Crystal	Symmetry	Method	E_form [eV atom⁻¹]	experimental value
Ba4NpHf3O12	Im-3m	r²SCAN+U	-3.6	-
Ca6Rh2N	P21/c	r2SCAN	-0.5	-
MnFeSb6	C2/m	r²SCAN+rVV10	0.0	-
La3Rh4Al2	C2/m	r2SCAN	-0.8	-
Rb4NaNp3O12	Im-3m	r2SCAN	-2.7	-
Cr2S3	R-3m	r²SCAN+rVV10	-1.0	Cr2S3 (phase not stated): formation enthalpy = -432.3 kJ/mol (298.15 K)
hexagonal Sc3In	P63/mmc	r2SCAN	-0.4	-
C18H14N4OS	P21	r²SCAN+rVV10	0.0	-
Ti2RhPdAl2	P-6m2	r2SCAN	-0.8	-
La4AsP2N	Cmcm	r²SCAN+rVV10	-1.7	-
Ca3PI3	P21/m	r²SCAN+rVV10	-1.7	-
HfNb4Sb4	I4/m	r2SCAN	-0.4	-
CaTiF5	P21/c	r²SCAN+U	-3.9	-
MnRhGeO6	P42nm	r²SCAN+U	-1.6	-
Fe3As	Pm-3m	r2SCAN	-0.1	-
Ti3NbCo2	P4/mmm	r2SCAN	-0.2	-
BaMgMnS3	Cmcm	r2SCAN	-1.7	-
Ni5SiSb	P4/mmm	r2SCAN	-0.3	-
Ti3V2Ga3	Immm	r2SCAN	-0.4	-
FrNa3Li12Ge4O16	I4/m	r2SCAN	-2.1	-
MnCo2NiGa4	R-3m	r2SCAN	-0.2	-
Ni5Ga2Sn	I4/mmm	r2SCAN	-0.2	-
Sc2CuZn2	C2/m	r2SCAN	-0.3	-
Ba3Mg2Ag4	C2/m	r2SCAN	-0.2	-